ordered CaTe$_{0.2}$S$_{0.8}$ (space group I4/mmm, No. 139); TDDFT on the F centre (PBE0, in an embedded cluster); average TD-DFT excitation energy of the F-center absorption band: 2.68 eV; F-centre excitation energy (lowest band component, TD-DFT): 2.45 eV; F-center band splitting (TDDFT): 0.35 eV
(311) Ti$_{2}$PbO$_{6}$ surface (space group Pbcn, No. 60); r2SCAN+rVV10 (remark: about 0.6 eV less on a face of like energy); ionization potential (semilocal DFT): 7.81 eV; depth of the conduction band minimum below the vacuum level in semilocal DFT: 5.51 eV
Zn$_{3}$TeS$_{2}$ (space group Cc, No. 9), $\mathrm{Li_{i}}$; a hydrogen-like model (on r2SCAN's band mass) (remark: a hydrogen-like estimate); position of the defect's donor level below E$_{CBM}$: 0.03 eV; ionization energy of the deepest defect level, measured from the nearer band edge: 0.03 eV
Ga$_{2}$PtLa (space group Cmcm, No. 63); DFT (r2SCAN); heat of formation: -1.0 eV per atom
La$_{2}$O$_{4}$ (space group C2/m, No. 12); DFT (r2SCAN); D$_{calc}$: 6.10 g/cm3; energy relative to the most stable decomposition products: -67 meV/atom; cohesive energy per atom: 6.35 eV per atom
TaTiGaO$_{6}$ (space group P4$_{2}$nm, No. 102); hybrid DFT (HSE06); computed bandgap: 3.5 eV
BaSrZr2O6 (space group Cmmm); DFT (r2SCAN); bulk modulus: 157 GPa
FeNiLaCaO$_{6}$ (space group Pc, No. 7); DFT (r2SCAN); D$_{calc}$: 5.90 g/cm3; energy relative to the most stable decomposition products: -6 meV/atom; cohesive energy per atom: 5.63 eV per atom
(111) AgYSb$_{2}$ surface (space group P4/nmm, No. 129); DFT (r2SCAN); E$_{vac}$ − E$_{F}$: 4.3 eV
CdPdCa (space group Pnma, No. 62); DFT (r2SCAN); D$_{calc}$: 6.42 g/cm3; energy relative to the most stable decomposition products: -13 meV/atom; cohesive energy per atom: 3.05 eV per atom; electronic density of states at the Fermi level N(E$_{F}$): 0.40 per eV per atom
(0001) Ga$_{2}$Ni$_{3}$Sc surface (space group P6$_{3}$/mmc, No. 194); DFT (r2SCAN); r2SCAN-calculated energy of nondissociative adsorption of NH$_{3}$: -0.75 eV
Ca12Fe3InAl4Zr8Si4O48 (space group C2); r2SCAN+U (remark: the magnetic order is undecided); largest atomic magnetic moment: 3.79 μB; saturation magnetization: 0.06 T; energy of the lowest non-ferromagnetic order relative to the ferromagnetic state: -6 meV per magnetic atom